DFT-r2SCAN predicts that YPdAgAu (space group F-43m) has a L* (CIELAB colour) of 79, an a* of 21, a CIELAB b* (+ yellow, − blue) of 21 and a chroma (C*ab) of 30.
DFT-r2SCAN predicts that AgAuLaMg (space group F-43m) has a La 5d partial density of states at the Fermi level per eV per La atom of 1.99, a La 4f partial density of states at the Fermi level per eV per La atom of 0.13, an Ag 4d partial density of states at the Fermi level per eV per Ag atom of 0.080 and an Au 5d partial density of states at the Fermi level per eV per Au atom of 0.10.
DFT-r2SCAN predicts that Pd2Pt8Al (space group Immm) has an atomic volume of 15.8 Å³/atom.
DFT-r2SCAN predicts that MgCo6P4 (space group P-6m2) has a D(EF) of 0.40 per eV per atom.
DFT-r2SCAN predicts that Ag6Ca2Sr (space group P6/mmm) has a reflectance at 450 nm of 70 %, a reflectance at 550 nm of 69 %, a reflectance at 633 nm of 68 % and a reflectance at 650 nm of 68 %.
r²SCAN+U gives O7P2U (space group P1) an avg. Bader vol. (U) of 17.9 Å3, an avg. Bader vol. (P) of 2.8 Å3 and an avg. Bader vol. (O) of 18.4 Å3.
DFT-r2SCAN predicts that O6Se2Ti (space group P21/c) has a mean Bader effective charge QB of Ti of 2.41 e, a mean Bader effective charge QB of Se of 2.17 e and a mean Bader effective charge QB of O of -1.13 e.
DFT-r2SCAN gives RuV15 (space group Pm-3m) a magnetic moment per atom of 0.19 μB per atom.
DFT-r2SCAN gives AgCrS4Zr (space group Cm) an electron effective mass me* along the b direction of 0.31 m₀, a CB effective mass me* at 13° from the a* direction of 3.0 m₀ and an electron effective mass in a direction tilted 13 degrees from the c axis of 7.4 m₀.
r²SCAN+U gives Cr2MoF8 (space group C2/m) a computed VBM–CBM gap of 0.00 eV.
DFT-r2SCAN predicts that Ni3Cu2Ge2 (space group R-3m) has a D(EF) of 0.44 per eV per atom.
r²SCAN + SOC predicts that CaHIO (space group C2/m) has a valence-band spin splitting of 0.00 meV, a VB spin-splitting coefficient α of 0.00 eV Å, a conduction-band spin splitting of 0.00 meV and a spin-splitting parameter α of the conduction band of 0.00 eV Å.